Simulation summary

Task: estimate the PBE result for GeIr$_2$Pd$_2$Si [P3m1, no. 156].
Answer: average volume per atom 15.2 Å^3/atom

Task: estimate the PET-OMat-S (machine-learned potential) result for CuNi$_2$Ru$_2$ [C2/m, no. 12] (remark: without LO-TO splitting).
Answer: highest-frequency Γ mode without LO–TO splitting 258 cm-1